Simulation summary

Compound & Space group & System & expt. & Functional & Remark & Electron effective mass [electron masses] \\
\hline
Sn$_{4}$S$_{2}$TeSe & No. 6 & ε$_{biax}$ = -2.4% in the (001) plane & - & DFT-LDA & doubtful: the gap is so narrow that the bands may be inverted & 0.30 \\
Ge2SnZrO6 & Fm-3m & - & - & DFT (PBEsol) & - & 0.30 \\
SnSi3O8 & R3m & - & - & PBE+D3 & - & 0.70 \\
Ag$_{2}$TaNbO$_{6}$ & No. 5 & - & - & r2SCAN meta-GGA & doubtful: the cells may differ in a second way, such as a distortion that only some of them made, so their differences needn't come from the stated change & 0.81 \\
CrO & P42/mmc & - & - & r2SCAN meta-GGA & - & 0.94 \\
Ge$_{3}$SiO$_{8}$ & No. 10 & ε$_{biax}$ = +1.6% in the (010) plane & - & DFT (PBEsol) & - & 0.27 \\
GeSc$_{2}$Se$_{2}$Te$_{2}$ & No. 119 & ε$_{biax}$ = +2% in the (001) plane, all other strains zero & - & r2SCAN meta-GGA & - & 0.54 \\
Na$_{2}$BiSbO$_{6}$ & No. 146 & ε$_{biax}$ = -0.5% in the (0001) plane & - & PBE+D3(BJ) & - & 0.43 \\
Li$_{2}$TaNbO$_{6}$ & No. 148 & - & - & DFT (PBEsol) & - & 0.60 \\
ScB5N6 & Cm & - & - & rev-vdW-DF2 & doubtful & 1.19 \\
AlBN$_{2}$ & No. 156 & ε$_{biax}$ = +2% in the (0001) plane, all other strains zero & - & GLLB-SC & - & 0.38 \\
Sr$_{2}$Hf$_{2}$O$_{5}$Te & No. 97 & under 2 GPa & - & r2SCAN meta-GGA & - & 0.70 \\
In$_{5}$GaSe$_{6}$ & - & 2D slab, +1.5% in-plane biaxial strain & - & DFT (PBEsol) & - & 0.17 \\
WTeMo2O12 & P4 & -0.75% biaxial strain in the (100) plane & - & GLLB-SC & doubtful & 0.37 \\
AgBr (silver monobromide) & No. 225 & at the lattice parameters of AgCl & unstrained AgBr (Fm-3m): electron mass = 0.29 m_e (weighted average over directions) & GLLB-SC & - & 0.20 \\
Zn$_{4}$SnSiO$_{8}$ & No. 82 & - & - & DFT (PBE) & - & 0.26 \\
SnSiO$_{4}$ & No. 187 & - & - & RPBE & - & 0.57 \\
Ta$_{3}$VSe$_{10}$ & No. 38 & - & - & WC & doubtful: the gap is so narrow that the bands may be inverted & 2.64 \\
Cd$_{6}$SSe$_{2}$Te$_{3}$ & No. 156 & - & - & LAK & - & 0.10 \\
pyrite-type magnesium difluoride & - & under 10 GPa & - & r2SCAN meta-GGA & - & 0.52 \\
GaAl$_{2}$PAs$_{2}$ & No. 44 & at the lattice parameters of InAl$_{2}$PAs$_{2}$ & - & PBE+D4 & - & 0.08 \\
Sc$_{5}$Al$_{3}$N$_{8}$ & No. 156 & - & - & DFT (PBEsol) & - & 0.56 \\
YLuO$_{3}$ & No. 155 & - & - & DFT (PBE) & - & 0.43 \\
NaLiO & P63/mmc & - & - & DFT-LDA & - & 0.42 \\